polar o-Hf0.5Zr0.5O2 with 3.12% of the cations replaced by Pb and 1.56% of the O sites left vacant as compensation, σ = 0, single SQS configuration, Zr16Hf15PbO63
functional: r2SCAN+rVV10
average AIM (Bader) charge of Pb: 1.36 e
average AIM (Bader) charge of Hf: 2.73 e
average AIM (Bader) charge of Zr: 2.69 e
average AIM (Bader) charge of O: -1.35 e